Calculated properties

ωB97M-V/C-PCM//B3LYP-D4 gives aqueous-phase hydrolytic cleavage of the Ge–Cl bond of Ge(OH)3-Cl with H3O⁺ as the acid (3 further explicit waters, etchant at 1 mol/L, associative path) (remark: this method missed its lab check; probably too high, as the hydronium must stay beside the bond) a Gibbs free energy of activation ΔG‡ at 25 °C for the greatest climb from the reactants or any previously reached minimum of 89.4 kJ mol⁻¹ and a base-10 logarithm of the per-bond Eyring rate in s⁻¹ at 25 °C and an etchant concentration of 1 mol L⁻¹ of -2.9. r2SCAN+rVV10 predicts that the reaction SiH2* → Si* + H2(g) (elimination from an adsorbed fragment; the group's H leaves with one of its own H atoms) bridging neighbouring atoms of two dimers in one row (Si and Si) on otherwise clean silicon (001)-(2×1) surface (2.36 nm² cell) (remark: the reference surface relaxed to a lower form) has a transition-state interatomic distance of the H–H bond made in the reaction of 1.07 Å, a transition-state interatomic distance of the Si–H bond broken in the reaction, smaller of two values of 1.59 Å, a TS bond length of the longer of the two Si–H bonds that are cleaved of 1.64 Å and a lower bound on the imaginary frequency of the transition state of 962 cm-1. r2SCAN+SOC gives silver subfluoride (Ag2F) (r2SCAN structure) a resistivity–mean free path product for transport along a, constant-λ approximation of 17.0 ×10⁻¹⁶ Ω m², a c-axis ρ₀λ figure of merit in the constant-mean-free-path approximation of 100 ×10⁻¹⁶ Ω m² and a product of bulk resistivity and electron mean free path ρ0λ (constant λ, conductivity averaged over directions) of 23.5 ×10⁻¹⁶ Ω m². harmonic transition-state theory on rev-vdW-DF2 predicts that breakdown of BH2OH already adsorbed on molybdenum (110) into BH2* and OH* (remark: this method missed its lab check on barriers) has a log10 of the forward rate constant in s⁻¹ at 200 °C of 6.1, a log10 of the forward rate constant in s⁻¹ at 300 °C of 7.4, a log10 of the forward rate constant in s⁻¹ at 400 °C of 8.3, a log10 of the reverse rate constant in s⁻¹ at 300 °C, per site at unit coverages of 3.9 and a log10 of the fraction of gas-phase collisions with the surface that lead to reaction at 300 °C of 0.0. r2SCAN+rVV10 gives a free-standing (-101) film of 8 cation layers cut from monoclinic (P21/c) Hf0.5Zr0.5O2 (Hf and Zr in alternate planes, with 1 × (3 O replaced by 2 N) on each face per 35 Å² cell) (remark: not checked against measurements) an interlayer relaxation between cation layers 1 and 2 relative to the bulk (numbered from the surface, averaged over both faces) of -18.7 %, an interlayer relaxation between cation layers 2 and 3 relative to the bulk (numbered from the surface, averaged over both faces) of -2.8 %, an interlayer relaxation between cation layers 3 and 4 relative to the bulk (numbered from the surface, averaged over both faces) of 4.4 % and an interlayer relaxation between cation layers 4 and 5 relative to the bulk (numbered from the surface, averaged over both faces) of -0.3 %. PBEsol + Boltzmann transport with a constant mean free path gives D019 Mg0.25Cd0.75 (r2SCAN structure) (remark: not checked against measurements) an orbital magnetoresistance with the field perpendicular to the current (three-axis average, field × mean free path = 100 T nm) of 5.4 %, an orbital magnetoresistance with the field perpendicular to the current (three-axis average, field × mean free path = 1000 T nm) of 110 %, a three-axis-averaged longitudinal orbital magnetoresistance at Bλ = 100 T·nm of 3.1 % and a three-axis-averaged longitudinal orbital magnetoresistance at Bλ = 1000 T·nm of 44 %. ωB97X-D3(BJ) gives the reactant-side complex (gas-phase ligand exchange, NbCl5 + AlH(CH3)2 → NbHCl4 + Al(CH3)2Cl) (singlet) an Al-Cl internuclear distance for the bond formed in going from reactants to products of 2.23 Å and an Al–Cl Mayer BO (bond made in the reaction) of 0.66. BEEF-vdW on rescaled rev-vdW-DF2 geometries predicts that C in place of one Al atom in the top plane of the Al-terminated θ-CuAl2(001) surface (C relaxes off the site) (remark: the same calculation in rev-vdW-DF2 missed its lab check on pure metals) has an E_sub (C from CH4(g) − 2 H2(g), Al to Al(s)) of 2.87 eV and a seg. energy (ref. like site at depth 4.7 Å, negative favors this site) of -0.76 eV. r²SCAN predicts that an O atom (bonded to 2 In and 2 Ga; 3.71 Å from the defect) at an O vacancy holding two H (charge +2; as one H on metal and a hydroxyl; the missing O was bonded to 3 In and 1 Zn; nearest metals In at 1.8 Å, Zn at 2.0 Å, In at 2.4 Å, In at 2.6 Å and Ga at 3.5 Å) in a-InGaZnO4 (remark: not checked against measurements; a learned potential made the glass; includes a lasting rearrangement of the glass; without the cell's charged background, about 0.2 eV higher per unit of positive charge; with the core hole its sign may differ) has an initial-state chemical shift of the O 1s binding energy from its mean in the defect-free film of 0.66 eV and an initial-state O 1s core-level shift (CLS) from the same atom's binding energy in the pristine structure of 0.05 eV. CCSD(T)//ωB97X-D3(BJ) predicts that the gas-phase dissociation MoMe5 → MoMe4 + CH3 (remark: not checked against measurements) has a bond dissociation energy at 0 K of 1.39 eV. r2SCAN+rVV10 predicts that P on Zn's site in ZnTe (space group F-43m) (remark: this charge state isn't settled) has a Bader charge on P for defect charge state q = -1 of -0.18 e. r²SCAN predicts that a Zn atom (bonded to 4 O; 3.52 Å from the defect) at an O vacancy holding one H (charge -1; as H on metal; the missing O was bonded to 3 In and 1 Ga; nearest metals Ga at 2.0 Å, In at 2.3 Å, In at 2.3 Å, In at 2.8 Å and Zn at 3.5 Å) in amorphous In-Ga-Zn-O (In:Ga:Zn = 3:2:1) (remark: such values missed their lab check; a learned potential made the glass; it may ionize in a larger cell; metals trap two of the electrons, and in HSE06 such forms are almost never as stable as charge +1; includes a lasting rearrangement of the glass; the sign means little, as η is near 1) has a ⁶⁷Zn quadrupolar coupling constant C_Q of 19.8 MHz and an asymmetry parameter η of the electric field gradient tensor of 0.91.